Computed values

| Compound | Symmetry | System | Theory | Remark | Result |
|---|---|---|---|---|---|
| zinc-blende GaAs | F-43m | Si on Ga's site next to Zn on Ga's site, charge 0, Cs symmetry, atom: the defect's Si, with 4 As as neighbours | r2SCAN | - | on-site force constant (stiffest axis, with all other atoms held) 12.7 eV/Å²; on-site force constant (middle axis, with all other atoms held) 11.9 eV/Å²; on-site force constant (softest axis, with all other atoms held) 11.7 eV/Å² |
| the transition state for diffusion of P into the Al-terminated Al3Ti(110) surface | - | 1.4 P atoms/nm², between its most stable site up to 2.15 Å deep and that 2.15 to 5 Å deep | rev-vdW-DF2 | the saddle leads to a state with a displaced host atom | largest displacement of a host atom 0.97 Å; strain energy of the host lattice 2.79 eV |
| a-InGaO (In:Ga = 3:1) | - | O atom (bonded to 3 In and 1 Ga; 3.75 Å from the defect) at interstitial H (charge -1; as a hydroxyl; nearest metals In at 2.3 Å, In at 2.4 Å, In at 2.7 Å, In at 2.9 Å and In at 2.9 Å) | r2SCAN | not checked against measurements; a learned potential made the glass; metals trap two of the electrons, and in HSE06 such forms are almost never as stable as charge +1; without the cell's charged background, about 0.2 eV higher per unit of positive charge; with the core hole its sign may differ | initial-state O 1s binding-energy shift (relative to its element's mean in the defect-free film) 0.48 eV; initial-state O 1s binding-energy shift (relative to the same atom without the defect) -0.37 eV |
| pristine AlN(10-10) | - | surface N atom (bonded to 4 Al; 0.1 Å below the adsorbate-free surface's top heavy atom) beside reacted MoF6 (split into F4Mo (on Al and N) and 2 × F (on Al)), coverage = 1.08/nm2 | r2SCAN+rVV10 | other products may be lower | shortest bond length N-Al 1.87 Å; longest bond length N-Al 1.96 Å |
| Si<sub>3</sub>N<sub>4</sub> on polar-face Al<sub>0.25</sub>Ga<sub>0.75</sub>N | - | Si atom (bonded to 2 N at 1.79 to 1.82 Å, 1 Si at 2.33 Å and 1 Ga at 2.40 Å; 1.1 Å from the defect's centre; 1.6 Å into the amorphous Si3N4 from the interface at the metal face (0001) of Al0.25Ga0.75N) at an N vacancy (charge -1; 1.2 Å into the amorphous Si3N4 from the interface at the metal face (0001) of Al0.25Ga0.75N) in a stack | r2SCAN ΔSCF on HSE06 geometries | atoms' shifts narrowly missed their lab check; one small model of the interface; the frozen core made Si's shifts 12% too large in test molecules | core-level Si 2p binding-energy shift (relative to the same atom without the defect) -1.62 eV |
| H interstitial near the interfaces of a Hf<sub>0.5</sub>Zr<sub>0.5</sub>O<sub>2</sub>/SiO<sub>2</sub>/Si(001) gate stack | - | 0.6 Å into amorphous SiO<sub>2</sub> from interface 2 = first SiO<sub>2</sub>/Hf<sub>0.5</sub>Zr<sub>0.5</sub>O<sub>2</sub> boundary, +1 state bonded to 1 O, -1 state bonded to 1 Hf | HSE06 | one site in one model; its depth differs with its charge | net spin moment (charge state -1) 0.00 μB; length of the H atom's shortest bond, to Hf (charge state -1) 1.820 Å; intrinsic atomic orbital (IAO) charge of the H atom (charge state -1) -0.28 e |
| β-Si3N4(0001) with 6.0 NH2 and 6.0 NH per nm² | - | band of the scissor of NH2 bonded to Hf and Si (2 modes per cell) at the reacting site after the step N-H* + N-Hf(NH2)3* → (N)2Hf(NH2)2* + NH3 (earlier: HfCl4 binds at N-H and loses Cl as HCl, then NH3 replaces the grafted group's Cl with NH2, releasing HCl (three times)), 1.5 nm² cell | rev-vdW-DF2 | such values missed their lab check in r2SCAN+rVV10; the product may have lower forms | harmonic wavenumber (intensity-weighted mean) 1514 cm-1 |
| Rh(CH<sub>2</sub>CHCH<sub>2</sub>)(CO)<sub>2</sub> + SiCl(CH<sub>3</sub>)<sub>3</sub> → RhCl(CO)<sub>2</sub> + Si(CH<sub>2</sub>CHCH<sub>2</sub>)(CH<sub>3</sub>)<sub>3</sub> TS (ligand exchange, gas phase) | - | singlet channel, step 1 out of 2 | ωB97X-D3(BJ) | - | Rh-C distance (bond that the reaction breaks) 2.11 Å; Rh-C Mayer bond order (bond that the reaction breaks) 1.33; Si-Cl distance (bond that the reaction breaks) 2.30 Å; Si-Cl Mayer bond order (bond that the reaction breaks) 0.62; Rh-Cl distance (bond that the reaction forms) 2.43 Å; Rh-Cl Mayer bond order (bond that the reaction forms) 0.55 |